Simulation summary

BaLaAuO4 (I4mm, tetragonal)
functional: r2SCAN+D4
mean density of states in a window of roughly ±0.2 eV centred on E_F: 0.379 states/eV per atom

TiMo3 (P4/mmm, tetragonal)
functional: DFT-LDA
mean density of states in a window of roughly ±0.2 eV centred on E_F: 0.730 states/eV per atom
average Fermi velocity: 5.966 10⁵ m/s
energy difference ΔE with respect to the Immm phase: 32.56 meV per atom